Pd2AgCu2In (space group P-6m2), at 4 GPa | MS1 | density of states within about 0.2 eV of the Fermi level 0.353 states/eV per atom
Hf2NiAl3 (space group R-3m) | DFT-LDA | density of states within about 0.2 eV of the Fermi level 0.894 states/eV per atom | shear modulus (Hill average) 96.16 GPa | Young's modulus (Hill average) 238.4 GPa | elastic constant C11 283.2 GPa | elastic constant C12 76.86 GPa | elastic constant C13 91.31 GPa
Hf5Cd4Al (space group P4/mmm, #123), +1.5% biaxial strain in the (001) plane | DFT (PBEsol) | density of states within about 0.2 eV of the Fermi level 0.893 states/eV per atom | mean in-plane stress, positive in tension 1.621 GPa
Ba2PbGe2O7 (space group I4/mmm, #139), at 10 GPa | PET-OMAD-S (machine-learned potential) | volume 12 Å³ per atom
Zr2WTi2C5 (space group R3m, #160), +1% uniaxial strain along [0001] | AM05 | density of states within about 0.2 eV of the Fermi level 0.252 states/eV per atom
Co2Pd2GeSi (space group P4mm, #99) | WC (remark: doubtful: it includes the strain energy of another functional's geometry) | formation energy -0.1 eV per atom
Rb2PdF3Cl (space group Amm2, #38) | HSE06 hybrid DFT | theoretical smallest direct gap 3.672 eV
Cr2B (space group I4/mcm, #140), at 4.5 GPa | LDA (VWN) | density of states within about 0.2 eV of the Fermi level 0.882 states/eV per atom